DFT results

| Crystal | Space group | Case | expt. | Theory | Result |
|---|---|---|---|---|---|
| Nb2O3I4 | C2/c | - | - | r2SCAN+D4 | density 4.85 g/cm³; energy above competing phases 26 meV/atom |
| AlSbSiO6 | P3 | - | - | r²SCAN | density 4.35 g/cm³; energy above competing phases 72 meV/atom; cohesive energy 5.57 eV/atom |
| GeTaO4 | P2_1/m | - | - | r²SCAN | density 7.06 g/cm³; energy above competing phases 80 meV/atom; cohesive energy 6.27 eV/atom |
| NiAlO2(OH)2 | Pmc2_1 | - | - | r2SCAN+U | density 4.16 g/cm³; energy above competing phases 45 meV/atom |
| LaFeCoP2 | I-4m2 | - | - | PBEsol | density 6.84 g/cm³; energy above competing phases -16 meV/atom; states at Fermi level 0.46 per eV per atom |
| AuScTe3 | P1 | - | - | r2SCAN+rVV10 | density 7.34 g/cm³; energy above competing phases 64 meV/atom; cohesive energy 3.80 eV/atom; states at Fermi level 0.23 per eV per atom |
| Gd2NbO5 | P4/n | - | - | r²SCAN | density 8.38 g/cm³; cohesive energy 7.00 eV/atom |
| Ni3NbO6 | Pna2_1 | - | - | r2SCAN+U | density 5.73 g/cm³; energy above competing phases 45 meV/atom |
| Nb2V4O9 | P1 | - | - | r²SCAN | density 5.51 g/cm³; energy above competing phases 65 meV/atom; cohesive energy 6.40 eV/atom |
| Mg4Fe9Cu2Cd3Al10 | Pmmm | - | - | r2SCAN+rVV10 | density 5.50 g/cm³; energy above competing phases 50 meV/atom; cohesive energy 3.77 eV/atom; states at Fermi level 0.27 per eV per atom |
| Cu3Ga2Sb3 | P3 | - | - | r2SCAN+rVV10 | density 6.21 g/cm³; energy above competing phases 254 meV/atom; cohesive energy 3.21 eV/atom; states at Fermi level 0.33 per eV per atom |
| In2WO6 | Pbcn | no spin | - | r2SCAN+rVV10 | density 7.82 g/cm³; cohesive energy 5.53 eV/atom |
| Sr2TiSiO6 | P2_12_12_1 | - | - | r²SCAN | density 4.21 g/cm³; energy above competing phases 64 meV/atom; cohesive energy 6.30 eV/atom |
| Bi3O4 | P-1 | - | - | r2SCAN+rVV10 | density 9.47 g/cm³; energy above competing phases 95 meV/atom; cohesive energy 3.91 eV/atom |
| Pb5Po2S3 | R-3m | - | - | r2SCAN+rVV10 | density 8.51 g/cm³; cohesive energy 3.42 eV/atom |
| NaMnFe3W2O12 | R3 | - | - | r2SCAN+U | density 5.56 g/cm³; energy above competing phases 113 meV/atom |
| YCoHfN3 | Cm | - | - | r²SCAN | density 7.39 g/cm³; energy above competing phases 165 meV/atom; cohesive energy 6.16 eV/atom |
| Ru3AlSb4 | P4/nmm | - | - | r2SCAN+rVV10 | density 8.78 g/cm³; energy above competing phases 204 meV/atom; cohesive energy 4.57 eV/atom; states at Fermi level 0.41 per eV per atom |
| Ga2TiS5 | Cm | - | - | r2SCAN+rVV10 | density 3.42 g/cm³; energy above competing phases 52 meV/atom; cohesive energy 4.32 eV/atom; states at Fermi level 0.04 per eV per atom |
| Mo3O8 | P2_1/c | - | - | r2SCAN+U | density 3.96 g/cm³; energy above competing phases 32 meV/atom |
| Nb2O5 | C2/c | - | Nb2O5 (phase not stated): density 4.55 g/cm³, cohesive energy 6.79 eV per atom | r2SCAN+rVV10 | density 6.42 g/cm³; cohesive energy 6.87 eV/atom |
| La3Th4Ga3 | P4bm | - | - | r²SCAN | density 8.79 g/cm³; energy above competing phases 74 meV/atom; cohesive energy 4.75 eV/atom; states at Fermi level 0.95 per eV per atom |
| La2FeGa6 | Fm-3m | - | - | r²SCAN | density 6.92 g/cm³; energy above competing phases 59 meV/atom; cohesive energy 3.84 eV/atom; states at Fermi level 0.32 per eV per atom |
| Cu3Ga2P4 | R-3m | - | - | r2SCAN+rVV10 | density 4.95 g/cm³; energy above competing phases 84 meV/atom; cohesive energy 3.84 eV/atom; states at Fermi level 0.28 per eV per atom |